DFT results

| compound | space group | case | functional | result |
|---|---|---|---|---|
| orthorhombic-I HfO₂ | - | under uniaxial strain of +2% in the [100] direction, other dimensions fixed | r²SCAN | uniaxial stress, positive in tension 8.313 GPa |
| La2Ni2SnSiP2 | P4mm | - | PBEsol+DMFT | largest lasting moment of a d shell in the paramagnet 0.085 μB; largest instantaneous moment of a d shell 0.981 μB; mass enhancement of the quasiparticles 1.181 |